{"formula": "monoclinic HfZrPtTeS5", "sg": "Cm", "xc": "HSE", "remark": "doubtful", "computed E_g [eV]": 0.2}